Simulation summary

1. Ba2PCl(11-20) surface in No. 166, 11.4 Å thin film: HSE06@PBE calculated min. direct gap 1.502 eV
2. In2AlGaSb4 in I-4: PET-OMAD-S (machine-learned potential) isotropic aggregate V_P 3.756 km/s, transverse elastic wave velocity in the polycrystal 2.052 km/s, Debye temperature Θ_D from the average sound velocity 215.6 K